the reaction Zr(CH2)(CH3)* → Zr(CH3)* + CH2* on Al-terminated D023-ZrAl3(110) / RPBE//rev-vdW-DF2 (remark: the saddle has no imaginary mode on a rigid slab) / activation barrier from the adsorbed reactant 0.88 eV
elementary step CH<sub>3</sub>CH(CH<sub>3</sub>)OH* → CH<sub>3</sub>C(CH<sub>3</sub>)OH* + H* on PF<sub>3</sub>-covered Ru(0001) with 2.9 preadsorbed PF<sub>3</sub> per nm², 1.02 nm² surface supercell / r2SCAN+rVV10//rev-vdW-DF2 (remark: the same calculation in rev-vdW-DF2 missed its lab check on clean surfaces' barriers) / activation barrier from the adsorbed reactant 0.78 eV / energy of the transition state less that on the clean surface, both relative to the gas -0.13 eV
cleavage of SiH<sub>2</sub>I<sub>2</sub>* into SiHI<sub>2</sub>* + H* on a CoSi<sub>2</sub>(111) slab terminated by Si and pre-covered by 6.3 CH<sub>2</sub>CHCH<sub>2</sub> per nm², 1.12 nm² surface supercell / r2SCAN+rVV10//rev-vdW-DF2 (remark: the same calculation in rev-vdW-DF2 missed its lab check on clean surfaces' barriers; the surface itself rearranges; the layer rearranges into a higher form than its reference, and a lower one may exist; the search may have missed a lower arrangement of the layer; the barrier may be too low, as DFT didn't follow the whole path) / activation barrier from the adsorbed reactant 2.13 eV / energy of the transition state relative to the gas-phase reactant 1.64 eV
CCCHCC* dissociation into CCHCC* and C* on the Al/Ru-terminated RuAl(110) surface / optB88-vdW//rev-vdW-DF2 (remark: the same calculation in rev-vdW-DF2 missed its lab check) / activation barrier from the adsorbed reactant 1.61 eV
H<sub>2</sub>O* dissociation into OH* + H* on the Mo(110) surface at an acac coverage of 2.3 nm⁻², 1.75 nm² cell, acac: acetylacetonate / r2SCAN+rVV10//rev-vdW-DF2 (remark: the same calculation in rev-vdW-DF2 missed its lab check on clean surfaces' barriers; the layer has a lower arrangement that the search missed; the barrier may be too high, as the path starts above the reactants' lowest state) / activation barrier from the adsorbed reactant 0.62 eV
cyclo[CCCCCHCH](a) → CCCHCHCC(a) step on a Ti<sub>5</sub>Si<sub>3</sub>(0001) slab with mixed Si–Ti termination / rev-vdW-DF2 (remark: this method missed its lab check; the program warned about an electronic state) / activation barrier from the adsorbed reactant 1.10 eV
reaction Mo((CH3)3CN)2(N(CH3)2)2* → Mo(CH3C(CH2)(CH3)N)((CH3)3CN)(N(CH3)2)2* + H* on Si-terminated tetragonal MoSi2(112) precovered with 4.8 H per nm², 1.65 nm² surface supercell / optB88-vdW//rev-vdW-DF2 (remark: the same calculation in rev-vdW-DF2 missed its lab check on clean surfaces' barriers) / activation barrier from the adsorbed reactant 1.93 eV / energy of the transition state relative to the gas-phase reactant -1.05 eV
reaction CH3* → CH2* + H* on Si-terminated MnP-type RhSi(011) (axes b < a < c) precovered with 8.8 CH3 per nm², 1.58 nm² surface supercell / r2SCAN+rVV10//rev-vdW-DF2 (remark: the same calculation in rev-vdW-DF2 missed its lab check on clean surfaces' barriers; the layer rearranges into a lower form than its reference; the layer has a lower arrangement that the search missed; counts from the reactant's rearranged layer; the search may have missed a lower arrangement of the layer) / activation barrier from the adsorbed reactant 0.83 eV
splitting of Al(CH<sub>3</sub>)<sub>3</sub>* into Al(CH<sub>3</sub>)<sub>2</sub>* and CH<sub>3</sub>* on the aluminum-terminated (110) face of Al<sub>3</sub>Ta already carrying 8.6 adsorbed chlorine atoms per square nanometer, 1.4 nm² surface supercell / r2SCAN+rVV10//rev-vdW-DF2 (remark: the same calculation in rev-vdW-DF2 missed its lab check on clean surfaces' barriers; the surface itself rearranges; the layer rearranges into a lower form than its reference; the layer has a lower arrangement that the search missed; counts from the reactant's rearranged layer; the top may be too high, as its layer is in a higher form than the reactant's; may include a further rebuilding of the surface; only an estimate, as no saddle converged) / activation barrier from the adsorbed reactant 0.73 eV
the reaction CH3CH2I* → CH2CH2I* + H* on Ir(111) precovered with 7.8 CO per nm², 1.03 nm² cell / r2SCAN+rVV10//rev-vdW-DF2 (remark: the same calculation in rev-vdW-DF2 missed its lab check on clean surfaces' barriers; the layer rearranges into a higher form than its reference, and a lower one may exist; the barrier may be too high, as the path starts above the reactants' lowest state) / activation barrier from the adsorbed reactant 1.57 eV / reverse activation barrier from the separately adsorbed products 1.13 eV
reaction Al(CH3CH(CH2)CH3)(hfac)* → Al(hfac)* + CH3CH(CH2)CH3* on Al/Cu-terminated η2-CuAl(001) (axes b < c < a), hfac: hexafluoroacetylacetonate / r2SCAN+rVV10//rev-vdW-DF2 (remark: the same calculation in rev-vdW-DF2 missed its lab check) / activation barrier from the adsorbed reactant 1.92 eV
SiH<sub>3</sub>CH<sub>3</sub>* → SiH<sub>2</sub>CH<sub>3</sub>* + H* on Si-terminated C54-TiSi<sub>2</sub>(111) with preadsorbed N(CH<sub>3</sub>)<sub>2</sub> at 3.7 nm⁻², 1.36 nm² surface supercell / r2SCAN+rVV10//rev-vdW-DF2 (remark: the same calculation in rev-vdW-DF2 missed its lab check on clean surfaces' barriers; the barrier may be too high, as the path starts above the reactants' lowest state; the layer rearranges into a higher form than its reference, and a lower one may exist) / activation barrier from the adsorbed reactant 0.74 eV / reverse activation barrier from the separately adsorbed products 0.96 eV / energy of the transition state relative to the gas-phase reactant 0.45 eV
CH<sub>3</sub>OH* → CH<sub>3</sub>* + OH* on Rh(100) / optB88-vdW//rev-vdW-DF2 (remark: the same calculation in rev-vdW-DF2 missed its lab check) / activation barrier from the adsorbed reactant 1.40 eV / energy of the transition state relative to the gas-phase reactant 0.69 eV
SiH<sub>3</sub>F* → SiH<sub>3</sub>* + F* on the Ni/Si-terminated NiSi(010) surface (lattice parameters b < a < c) / rev-vdW-DF2 (remark: this method missed its lab check) / activation barrier from the adsorbed reactant 0.62 eV / energy of the transition state relative to the gas-phase reactant -0.28 eV
the reaction Cu(Me-amd)* → Cu* + Me-amd* on Al-terminated θ-CuAl2(001) precovered with 16.4 H per nm², 1.46 nm² cell, Me-amd: N,N'-dimethylacetamidinate / optB88-vdW//rev-vdW-DF2 (remark: the same calculation in rev-vdW-DF2 missed its lab check on clean surfaces' barriers; the surface itself rearranges; the layer rearranges into a higher form than its reference, and a lower one may exist; an adsorbed state may be short-lived; it may split as it lands; the saddle has no imaginary mode on a rigid slab; the search may have missed a lower arrangement of the layer; may include a further rebuilding of the surface) / activation barrier from the adsorbed reactant 0.33 eV
the reaction TiCpCl3* → TiCl3* + (Cp)* on Al-terminated Al3Ti(110) precovered with 2.9 CH3CH(CH2)CH3 per nm², 1.4 nm² cell / optB88-vdW//rev-vdW-DF2 (remark: the same calculation in rev-vdW-DF2 missed its lab check on clean surfaces' barriers; the program warned about an electronic state; the barrier may be too high, as the path starts above the reactants' lowest state; the layer rearranges into a higher form than its reference, and a lower one may exist; the search may have missed a lower arrangement of the layer) / activation barrier from the adsorbed reactant 1.81 eV